DFT results

Formula	System	Theory	Remark	Vertical level above valence band of monolayer WS2 (charge 0 to -1) [eV]	Relaxation energy after the vertical transition (charge 0 to -1) [eV]	Mass-weighted displacement ΔQ between the charge states (0/-1) [amu^½ Å]
two-Hf-backed O dangling-bond trap near the amorphous HfO2/single-layer WS2 interface	a-HfO2 side of interface 1, d = 1.2 Å	HSE06+D3(BJ)	one site in one model; one charge is only metastable; the glass itself may hold the carrier; this method missed its lab check; includes rebonding	1.33	1.71	10.9